{"formula": "Si substituting for Co at the coincidence interface of Si-terminated CoSi2(111) with N-terminated wurtzite AlN(000-1)", "case": "antisite at the most stable site, one per 1.10 nm², 9:13 coincidence cell, 13.9° rotation, AlN strained by 0.7% and 0.7%", "xc": "r²SCAN", "remark": "an idealized interface, with no sites tried inside the AlN", "shortest Si-N distance from the antisite atom [Å]": 1.83, "shortest Si-Si distance from the antisite atom [Å]": 2.26, "Voronoi volume of the Si antisite atom [Å³]": 13.5}